When Mg2CdZnS4 [I-42m] (+2.4% biaxial strain in the (001) plane) is calculated with DFT-PBE, the lowest ω<sub>opt</sub>(Γ) (< 0 if imaginary) is 76.50 cm-1, the one-third of the trace of the high-frequency dielectric tensor is 4.962, the orientationally averaged refractive index in the long-wavelength limit is 2.228 and the signed birefringence (n<sub>ε</sub> − n<sub>ω</sub>) is -0.059.
We ran DFT-PBE on NbTa [No. 65] and found that its lowest ω<sub>opt</sub>(Γ) (< 0 if imaginary) is 111.3 cm-1.